transition-state theory on HSE06-D3(BJ)//r²SCAN+rVV10 with a ωB97M-V cluster correction gives the reaction O-H* + SiHMe(OEt)2 → O-SiHMe(OEt)* + EtOH (first ligand exchange) on α-cristobalite SiO2(101) with 4.9 single silanols per nm² (1.63 nm² cell) (remark: r2SCAN+rVV10 missed its lab check on barriers) a base-10 logarithm of the forward reaction rate constant (s⁻¹) from the adsorbed complex at 100 °C of -3.0, a base-10 logarithm of the forward reaction rate constant (s⁻¹) from the adsorbed complex at 200 °C of 0.3, a base-10 logarithm of the forward reaction rate constant (s⁻¹) from the adsorbed complex at 300 °C of 2.5 and a base-10 logarithm of the forward reaction rate constant (s⁻¹) from the adsorbed complex at 400 °C of 4.0.